DFT results

alpha-quartz SiO<sub>2</sub> (space group P3<sub>2</sub>21, trigonal), arsenic–fluorine defect pair (As<sub>Si</sub>–F<sub>O</sub>), charge 0, atom: O with 1 Si at 1.63 Å and 1 As at 1.79 Å, 1.7 Å from the defect by PBEsol ΔSCF on r2SCAN geometries (remark: such values missed their lab check) -> O 1s XPS chemical shift relative to the defect-free host -0.75 eV
hydroxylated (-111) surface of monoclinic ZrO<sub>2</sub>, with 4.5 bridging OH groups per nm², reaction O-H* + MoO2Br2 → O-MoO2Br* + HBr, 1.33 nm² cell by optB88-vdW//r2SCAN+rVV10 (remark: not checked against measurements) -> reaction energy before product desorption, relative to the separated reactants -2.06 eV, reaction energy from the separated reactants to the separated products -1.66 eV, desorption energy of the gaseous by-product 0.40 eV
amorphous Si<sub>3</sub>N<sub>4</sub> film surface with NH<sub>2</sub> and NH site densities of 4.3 and 4.3 nm⁻², respectively, reaction [C4H10O3Si]H* + HfCp(NMe2)3 → [C4H10O3Si]Hf(C5H5)(NMe2)2* + HNMe2 (HfCp(NMe2)3 = (cyclopentadienyl)tris(dimethylamido)hafnium) at a full inhibitor layer of butyltrihydroxysilane (bound by Si(nBu)(OH)3 + NH2* → SiC4H11O3* + NH3; 3.4 per nm²), 1.16 nm² cell by ωB97M-V//r2SCAN+rVV10 (remark: not checked against measurements; its edge-sharing tetrahedra may be unusually reactive; one patch of a glass that a learned potential made; the separated products may be too high; the slab has a lower form) -> reaction energy from the separated reactants to the separated products -0.96 eV
Cl_O defect in a-In-Ga-Zn-O with a cation ratio of In:Ga:Zn = 1:2:1, mean over sites by HSE06 hybrid DFT (remark: a learned potential made the glass; not checked against measurements; some of its traps are shallow in r2SCAN, and may ionise in a larger cell) -> charge-state transition level (+/−) under the CBM -0.66 eV